Calculated properties

| Formula | Symmetry | System | Theory | Remark | Result |
|---|---|---|---|---|---|
| NiAl₄Si | P4/mmm, #123 | - | r2SCAN | - | volume 16.3 Å³/atom |
| TaW₄ | R3̄m, #166 | - | r2SCAN+SOC | - | volume 16.3 Å³/atom |
| Be₂SnZn₂Te₅ | Imm2, #44 | - | HSE06 | - | computed band gap 1.11 eV |
| Ga5P2AsBi2 | C2 | - | r2SCAN | - | energy of formation -0.25 eV/atom |
| BaYAuTe₃ | Cmcm, #63 | - | HSE06 | - | volume 32.0 Å³/atom |
| BaMnZnF₆ | P312, #149 | - | M05-2X | - | net moment 0.56 μB/atom |
| HfTaSi | P4/nmm, #129 | - | PET-OMAD-S (machine-learned potential) | - | lowest optical phonon at the zone centre (negative if imaginary) 99.85 cm⁻¹ |
| Si₂CSn | Fmm2, #42 | - | HSE06 | - | volume 18.5 Å³/atom |
| Na3TeO3F3 | R3 | - | SevenNet-l3i5 (machine-learned potential) | - | lowest optical phonon at the zone centre (negative if imaginary) 123.7 cm⁻¹ |
| SrGa₂H₂ | P3̄m1, #164 | - | optB88-vdW | - | energy of formation -0.48 eV/atom |
| Hf3Zr2S6Se4 | P3m1 | at 2 GPa | rVV10 | - | lowest optical phonon at the zone centre (negative if imaginary) 17.02 cm⁻¹ |
| YAlP₂ | P3m1, #156 | - | MACE-MPA-0 (machine-learned potential) | - | energy of formation -0.72 eV/atom |
| TeO₂F₂ | P4/mmm, #123 | - | HSE06 | - | computed band gap 2.06 eV |
| In₃BN₃P | P3m1, #156 | - | N12 | - | volume 14.5 Å³/atom |
| A15 V₃Ge | Pm3̄n, #223 | -1.2% uniaxial strain along [110] | HISS | - | density of states within about 0.2 eV of the Fermi level 0.667 states/eV per atom; energy relative to the unstrained cell -0.244 meV/atom; uniaxial stress, positive in tension 0.018 GPa |
| Y₃AgO₆ | P2/m, #10 | - | LDA | doubtful: it includes the strain energy of another functional's geometry | energy of formation -3.04 eV/atom |
| Ba2TlInBr5Cl | P1 | on the lattice of Sr2TlInBr5Cl | PBEsol | without LO-TO splitting | top optical phonon 198 cm-1 |
| Na₂AgTlBr₆ | R3, #146 | - | PBEsol | - | elastic constant C44 7.34 GPa; highest zone-centre vibration of the computed cell 153.5 cm⁻¹; Poisson's ratio (Hill average) 0.381; longitudinal speed of sound in a polycrystal 2.698 km/s; transverse speed of sound in a polycrystal 1.185 km/s; elastic Debye temperature 129.7 K |
| BiAuF₆ | Fm3̄m, #225 | - | r2SCAN+rVV10 | doubtful: a missing or small moment may come from starting with too little spin, or none | energy of formation -1.70 eV/atom |
| YScZnIn | F4̄3m, #216 | on the lattice of YScAgIn | PBEsol | - | density of states within about 0.2 eV of the Fermi level 0.791 states/eV per atom; mean Fermi velocity 2.829 10⁵ m/s; Drude plasma energy (mean over directions) 3.062 eV; resistivity times mean free path, ρλ (mean over directions) 18.61 10⁻¹⁶ Ω m² |
| SrPtO3 | Imma | -2% biaxial strain in the (100) plane | HISS | - | computed smallest direct gap 2.103 eV; energy relative to the unstrained cell 12.49 meV/atom; mean in-plane stress, positive in tension -8.504 GPa |
| Sr2PtH4 | I4/mmm | +1% biaxial strain in the (001) plane | vdW-DF3-opt1 | - | lowest optical phonon at the zone centre (negative if imaginary) 85.23 cm⁻¹ |
| CsK₃Cl₄ | Cmmm, #65 | +4.5% biaxial strain in the (010) plane | r2SCAN+D4 | - | volume 36.5 Å³/atom |
| CaCd4Se4Te | Cm | - | r2SCAN | - | density 6.256 g/cm³; mean distance to the nearest neighbour 2.800 Å; lattice constant a 12.98 Å; lattice constant b 5.851 Å; lattice constant c 9.176 Å; β of the conventional cell 134.7 ° |